Calculations on CoIn₃Sb₃ (Fmm2) with DFT-PBEsol yield an average DOS within approximately ±0.2 eV of the Fermi level of 0.608 states/eV per atom, a spin polarisation of the electronic states near the Fermi level of -1.63 % and a largest atomic spin magnetic moment of 0.682 Bohr magnetons.
Calculations on Hf₂MoAs₆ (C222) (constrained to the Nb₂MoAs₆ lattice) with DFT-PBEsol yield an average DOS within approximately ±0.2 eV of the Fermi level of 0.610 states/eV per atom.
Calculations on GaAl₃N₂As₂ (Cm) (-1.5% isotropic strain within the (010) plane) with AM05 yield an average DOS within approximately ±0.2 eV of the Fermi level of 0.031 states/eV per atom.
Calculations on La₃Zn₂Ga₄ (C2/m) with vdW-DF2 yield an average DOS within approximately ±0.2 eV of the Fermi level of 0.637 states/eV per atom.
With DFT-PBEsol, we obtain for Rb₂IrBr₅ (P4/mmm) an average DOS within approximately ±0.2 eV of the Fermi level of 0.766 states/eV per atom.
With DFT (LDA), we obtain for Ta₂AlC MAX phase an average DOS within approximately ±0.2 eV of the Fermi level of 0.341 states/eV per atom.
With optB88-vdW, we obtain for Ta₅C₃As₂ (R3̄m) an average DOS within approximately ±0.2 eV of the Fermi level of 0.413 states/eV per atom.
Calculations on W₄C₃ (R3̄m) with r2SCAN+SOC yield an average DOS within approximately ±0.2 eV of the Fermi level of 0.463 states/eV per atom.
Calculations on CrCo₃S₄ (P4̄3m) ((001) in-plane biaxial strain of +2%, no out-of-plane cell relaxation) with optB88-vdW (remark: doubtful: the average over energy may be far from the value at the Fermi level itself, and can even change the other way) yield an average DOS within approximately ±0.2 eV of the Fermi level of 0.984 states/eV per atom.
Calculations on Ti₂WFe₃ (P4/mmm) with BEEF-vdW yield an average DOS within approximately ±0.2 eV of the Fermi level of 0.638 states/eV per atom, a spin polarisation of the electronic states near the Fermi level of 54.00 % and a largest atomic spin magnetic moment of 1.196 Bohr magnetons.
With OFR2, we obtain for HfZr₂PtAu₂Al₃ (Amm2) (-4.5% isotropic strain within the (001) plane) an average DOS within approximately ±0.2 eV of the Fermi level of 0.338 states/eV per atom, an E_strain of 62.66 meV/atom and an average in-plane stress (σ_xx + σ_yy)/2 (tensile > 0) of -12.81 GPa.
Calculations on a two-dimensional (2D) nanosheet of TaMoS₂Se₂ with DFT (LDA) yield an average DOS within approximately ±0.2 eV of the Fermi level of 0.568 states/eV per atom.
With DFT-PBEsol, we obtain for dimanganese boride (I4/mcm) an average DOS within approximately ±0.2 eV of the Fermi level of 0.796 states/eV per atom.
Calculations on PdPt5 (C2/m) (at 7.5 GPa) with DFT-HSE06 yield an average DOS within approximately ±0.2 eV of the Fermi level of 1.108 states/eV per atom.
Calculations on Pb₃HgS₄ (P4/mmm) with DFT-PBEsol yield an average DOS within approximately ±0.2 eV of the Fermi level of 0.115 states/eV per atom.
With DFT-HSE06, we obtain for Nb₃Al₂Mo₃ (Immm) an average DOS within approximately ±0.2 eV of the Fermi level of 0.401 states/eV per atom.
Calculations on Pb₃Te₄ (R3̄m) with DFT (LDA) yield an average DOS within approximately ±0.2 eV of the Fermi level of 0.689 states/eV per atom.
Calculations on Hf₂WPt (P4/mmm) with BEEF-vdW yield an average DOS within approximately ±0.2 eV of the Fermi level of 0.684 states/eV per atom, a Fermi velocity averaged over the Fermi surface of 4.476 10⁵ m/s, a G_VRH of 68.63 GPa, an E_Hill of 182.5 GPa, a C11 of 256.4 GPa and a C12 of 159.4 GPa.
Calculations on KRuBi₂O₆ (R3) ((0001) in-plane biaxial strain of -3.6%, no out-of-plane cell relaxation) with DFT-PBEsol yield an average DOS within approximately ±0.2 eV of the Fermi level of 0.474 states/eV per atom, a spin polarisation of the electronic states near the Fermi level of -32.74 %, a largest atomic spin magnetic moment of 0.537 Bohr magnetons, an E_strain of 35.14 meV/atom and an average in-plane stress (σ_xx + σ_yy)/2 (tensile > 0) of -10.93 GPa.
Calculations on In₂B₂NAs₃ (Amm2) (at p = 6 GPa) with BLYP (remark: doubtful) yield an average DOS within approximately ±0.2 eV of the Fermi level of 0.445 states/eV per atom.
With rVV10, we obtain for VReTe₄ (Cm) (at p = 4 GPa) an average DOS within approximately ±0.2 eV of the Fermi level of 0.487 states/eV per atom.
With DFT-r2SCAN, we obtain for MnCo4Al5 (P4/mmm) (+1.5% uniaxial strain along [100], other dimensions held) (remark: doubtful) an average DOS within approximately ±0.2 eV of the Fermi level of 0.338 states/eV per atom, a spin polarisation of the electronic states near the Fermi level of -1.27 % and a largest atomic spin magnetic moment of 2.644 Bohr magnetons.
With r2SCAN+D3(BJ), we obtain for TiPt₂SSe₅ (P3m1) an average DOS within approximately ±0.2 eV of the Fermi level of 0.135 states/eV per atom.
Calculations on B2 WMo (+1% isotropic strain within the (001) plane) with optB88-vdW yield an average DOS within approximately ±0.2 eV of the Fermi level of 0.521 states/eV per atom, a Fermi velocity averaged over the Fermi surface of 6.211 10⁵ m/s, an E_strain of 5.155 meV/atom and an average in-plane stress (σ_xx + σ_yy)/2 (tensile > 0) of 5.247 GPa.
With optB88-vdW, we obtain for HfTi2N2 (Immm) an average DOS within approximately ±0.2 eV of the Fermi level of 0.409 states/eV per atom.
Calculations on Hf₂ZrTiSi₄ (Pm) with revTPSS yield an average DOS within approximately ±0.2 eV of the Fermi level of 0.264 states/eV per atom.
With DFT-HSE06, we obtain for HgSn₂Se₃ (I4/mmm) an average DOS within approximately ±0.2 eV of the Fermi level of 0.254 states/eV per atom.
Calculations on RuRhP (F-43m) with MS1 yield an average DOS within approximately ±0.2 eV of the Fermi level of 0.917 states/eV per atom and a Fermi velocity averaged over the Fermi surface of 4.919 10⁵ m/s.
Calculations on Ti₃Co₃Ge₂Si (P6̄2m) (-3% uniaxial deformation along [112̄0]) with AM05 yield an average DOS within approximately ±0.2 eV of the Fermi level of 0.742 states/eV per atom and a largest atomic spin magnetic moment of 0.001 Bohr magnetons.
With TASK, we obtain for ZrNiAs (Cmcm) (+1.6% isotropic strain within the (001) plane) an average DOS within approximately ±0.2 eV of the Fermi level of 0.737 states/eV per atom.
Calculations on Au₂Ag₂Ga (P4/mbm) (-3% uniaxial deformation along [110]) with r2SCAN+rVV10 yield an average DOS within approximately ±0.2 eV of the Fermi level of 0.301 states/eV per atom.
Calculations on Ti₂NiCd₅ (I4/mmm) with DFT-r2SCAN yield an average DOS within approximately ±0.2 eV of the Fermi level of 0.736 states/eV per atom.